Calculated properties

[RPBE//rev-vdW-DF2] reaction NiCp(NO)* → Ni(Cp)* + NO* on Al-terminated NiAl(100) (remark: an adsorbate's ring lies on the surface, and has nearly left its metal; it probably has a faster way to split; no saddle, as the path falls straight to the products): barrier along the proposed path, relative to the adsorbed reactant = 0.08 eV
[r²SCAN+rVV10//rev-vdW-DF2] HfSi(210) surface reaction SiI3CH3* → SiI2CH3* + I* (Si-terminated slab, cell edges b < c < a) (remark: the same calculation in rev-vdW-DF2 missed its lab check; an adsorbate has partly split; it probably has a faster way to split; no saddle was found on the path; the top lies below the separated reactants or products): barrier along the proposed path, relative to the adsorbed reactant = -0.04 eV
[r²SCAN+rVV10//rev-vdW-DF2] reaction MoBr4* → MoBr3* + Br* on Si-terminated Mo3Si(110) precovered with 7.4 CH3 per nm², 1.35 nm² of surface per periodic cell (remark: the same calculation in rev-vdW-DF2 missed its lab check on clean surfaces' barriers; the layer has a lower arrangement that the search missed; the barrier may be far too high, as the top wasn't joined to the reactant; no saddle, as the path falls straight to the products): barrier along the proposed path, relative to the adsorbed reactant = 0.71 eV